First-principles data

Calculations on Pca2₁ HfO2 with Ga on 12.5% and Nb on 12.5% of the cation sites (zero pressure, one Hf24Ga4Nb4O64 SQS) with DFT (LDA) (remark: not checked against measurements; uncertain, as one strain is very soft) yield a bulk modulus (Voigt–Reuss–Hill average) of 197 GPa and an isotropic aggregate shear modulus, (G_V + G_R)/2 of 100 GPa.
With DFT (r2SCAN), we obtain for Pca2₁ Hf0.5Zr0.5O2 with Gd on 12.5% and Nb on 12.5% of the cation sites (zero pressure, one Hf12Zr12Gd4Nb4O64 SQS) (remark: not checked against measurements; uncertain, as one strain is very soft) a bulk modulus (Voigt–Reuss–Hill average) of 171 GPa and an isotropic aggregate shear modulus, (G_V + G_R)/2 of 95 GPa.